We ran PBEsol on a (0001) film of TaSi2 (about 11 Å thick, with Mo for the outermost Ta) and found that its electronic density of states near the Fermi level (within about 0.2 eV) is 0.574 states/eV per atom.
We ran PBE+D3(BJ) on 3R-MoSe2 in R3m and found that its elastic stiffness constant C44 is 23.62 GPa and its Γ-point frequency of the computational cell's topmost phonon branch is 346.1 cm-1.
When the point defect F_O (next to 2 Zr) in ordered Hf0.5Zr0.5O2 in P-4m2 (6.25% F) is calculated with PBE, the calculated largest energy gap near the Fermi level is 4.074 eV and the calculated highest occupied to lowest unoccupied eigenvalue gap is 0.000 eV.
When the (11-20) surface of ordered Hg0.5Zn0.5S0.5Se0.5 in R3m (8.3 Å film) is calculated with HSE06, the calculated minimum direct band gap is 2.053 eV.